Simulation summary

According to hybrid DFT (HSE06), AsBi₃Mg₂ in No. 5 has an atomic volume of 31 Å³/atom.

At the DFT (PBEsol) level, C₃TaTi₂ in No. 164 (remark: without LO-TO splitting) shows a highest Γ-point phonon frequency of 677 cm-1.

At the OFR2 level, Au₂Ga₂LaZn in No. 164 shows an E_f of -0.6 eV/atom.

At the hybrid DFT (HSE06) level, HfNSTi in No. 160 shows a density of states N(E) averaged over approximately EF ± 0.2 eV of 0.482 states/eV per atom and an avg. Fermi velocity vF of 5.177 10⁵ m/s.

According to r2SCAN0, Cd4SbAsBr2 in I-4 has a calculated Eg^dir of 2.192 eV.

At the DFT (r2SCAN) level, Sb₂Zn in No. 98 shows a min. optical phonon freq. at Γ (imag. as negative) of 50.11 cm-1.

At the PBEsol+SOC level, Al₃Fe₄In₃Mn₂ in No. 139 shows a density of states N(E) averaged over approximately EF ± 0.4 eV of 1.039 states/eV per atom, a maximum local spin moment of 2.503 μB and a maximum absolute local orbital moment of 0.068 μB.

At the r2SCAN-L level, Cu₂Ga₃ in No. 164 (on the lattice of Cu2Al3) shows a density of states N(E) averaged over approximately EF ± 0.2 eV of 0.354 states/eV per atom.

At the DFT (LDA) level, Hg₄S₃Se₃Zn₂ in No. 156 (-1.5% biaxial strain in the (0001) plane) shows a strain energy of 3.092 meV/atom and a mean in-plane stress σ∥ (positive = tensile) of -1.363 GPa.

According to TM, KO₂PdRb in No. 12 has an alloy formation enthalpy from the Immm parent compounds Rb₂PdO₂ and K₂PdO₂ of 6.333 meV/atom.

At the PET-OMat-S (machine-learned potential) level, CuPdScY in No. 38 shows a Hill shear modulus of 24.19 GPa, a polycrystalline Young's modulus (Hill) of 65.92 GPa, a ν_VRH of 0.363, a polycrystalline longitudinal sound velocity of 4.250 km s⁻¹, a transverse wave speed cT in a polycrystalline solid of 1.973 km s⁻¹ and an elastic Debye temperature θD of 242.5 K.

According to SevenNet-l3i5 (machine-learned potential), HfTa2NbC4 in P4/mmm (remark: without LO-TO splitting) has a highest Γ-point phonon frequency of 657 cm-1.

At the r2SCAN+D3(BJ) level, Al₇As₄P₂Sb in No. 160 shows a calculated Eg^dir of 1.285 eV.

According to PBEsol+SOC, GeMg₂Mn₂Si in No. 74 (remark: not the ground state) has a density of states N(E) averaged over approximately EF ± 0.4 eV of 0.637 states/eV per atom, a maximum local spin moment of 2.290 μB and a maximum absolute local orbital moment of 0.025 μB.

At the hybrid DFT (HSE06) level, O₃PdSr₂ in No. 71 shows a largest normal-mode wavenumber at the simulation cell's Brillouin-zone center of 745.3 cm-1.

According to evGW0@PBEsol, GeO₄Ti in No. 9 (-2% biaxial strain in the (100) plane) (remark: doubtful: the step to a band edge, which was taken from another method's bands, may not hold here) has a calculated electronic band gap of 7.3 eV.

According to v2-sregTM, Ba₂LaO₆Zr in No. 12 has a density of states N(E) averaged over approximately EF ± 0.2 eV of 1.102 states/eV per atom.

According to MVS, AuCs₂I in No. 63 has a calculated Eg^dir of 0.916 eV.

According to PET-OMat-S (machine-learned potential), La2SbTe in P4/mmm has an atomic volume of 34 Å³/atom.

According to r2SCAN+D3(BJ), Cl₄CsK₂Li in No. 65 has a largest normal-mode wavenumber at the simulation cell's Brillouin-zone center of 218.3 cm-1.

At the SG4 level, Mo₂S₂SeTe in No. 8 (+2% biaxial strain in the (100) plane) shows a calculated Eg^dir of 1.014 eV.

According to hybrid DFT (HSE06), Cl₆FrPt in No. 166 has a density of states N(E) averaged over approximately EF ± 0.4 eV of 1.126 states/eV per atom and a largest normal-mode wavenumber at the simulation cell's Brillouin-zone center of 351.1 cm-1.

According to hybrid DFT (HSE06), YAlO3 in Imma has a min. optical phonon freq. at Γ (imag. as negative) of 112.5 cm-1.

At the MGGAC level, BaMgTe₂ in No. 160 shows an orientationally averaged effective hole mass (harmonic average) of 0.391 m0.

According to DFT (PBEsol), Al₃B₂Ga₂Sb₇ in No. 160 has an E_f of 0.2 eV/atom.

At the DFT (PBEsol) level, Nb in No. 70 (+1.5% biaxial strain in the (010) plane) (remark: without LO-TO splitting) shows a highest Γ-point phonon frequency of 221 cm-1.

At the DFT (PBEsol) level, Cd₂HgSTe₃Zn in No. 38 shows a Hill shear modulus of 15.39 GPa, a polycrystalline Young's modulus (Hill) of 41.43 GPa, a largest normal-mode wavenumber at the simulation cell's Brillouin-zone center of 240.3 cm-1, an alloy formation enthalpy from the Amm2 parent compounds Cd₃ZnSTe₃ and Hg₃ZnSTe₃ of -6.120 meV/atom, a ν_VRH of 0.346 and a polycrystalline longitudinal sound velocity of 3.240 km s⁻¹.

At the DFT (PBEsol) level, BaPd2Cu3 in P6/mmm shows a min. optical phonon freq. at Γ (imag. as negative) of 64.47 cm-1, a ρph(300 K) in the ab plane of 10.62 uOhm cm, an e-ph resistivity at 300 K (I ∥ c) of 11.13 uOhm cm, an e-ph coupling constant of 0.209 and an electronic mean free path ℓ at 300 K of 15.15 nm.

According to DFT (PBEsol), AgAlTiZn in No. 216 has an atomic volume of 15 Å³/atom.

At the MACE-MPA-0 (machine-learned potential) level, AlGaNSb in No. 31 (remark: doubtful: it relaxed to a cell whose proportions differ from the given one's by over 8%) shows an atomic volume of 20 Å³/atom.

At the DFT (LDA) level, AgBa₆Pt in No. 38 (remark: doubtful: it relaxed to a cell whose proportions differ from the given one's by over 8%) shows a density of states N(E) averaged over approximately EF ± 0.2 eV of 0.869 states/eV per atom.

According to B1WC, HfOSe in No. 129 has a calculated Eg^dir of 1.827 eV.